DFT results

According to r²SCAN+D3(BJ)-ATM, sulfur at the chlorine position in a sheet of indium aluminum chloride InAlCl6 (1 in 24) has an electron affinity (EA) of 6.3 eV.

According to r2SCAN, a neutral Cu vacancy (next to 3 Ca, 3 Cu and 4 Ga) in Ca3Cu8Ga3 in P-1 (28-atom cell) has an average DOS within approximately ±0.4 eV of the Fermi level of 0.415 states/eV per atom.